Computed values

According to r2SCAN, palladium volume diffusion in crystalline fcc copper (remark: this method missed its lab check) has an energy difference between substitutional Pd and the most stable state of Pd there of 0.00 eV and a ΔE(Pd_Cu–V_Cu) vs. the lowest-energy Pd configuration there of 1.12 eV.